We ran r2SCAN with HSE06 band edges on ZrGe2 on AlAs(110) (remark: this method failed a lab check: a barrier's change between two contacts on one III–V crystal; this method failed a lab check: a barrier's change between two nitrides or other such compounds on Si or Ge) and found that its electron barrier is 0.757 eV and its hole barrier is 1.24 eV.
We ran r2SCAN+rVV10 on Mg(OH)2 on MoTe2 and found that its binding energy is 14.2 meV/Å², its spacing is 2.78 Å and its interface dipole is -0.157 eV.